Computed values

- Hg5Se2Te3(100) slab [Imm2], 9.2 Å slab: GGA-PBE surface energy 0.1 J/m2
- HfZrO4(100) slab [I-4m2], 8.0 Å slab: HSE06@PBE theoretical smallest direct gap 6.243 eV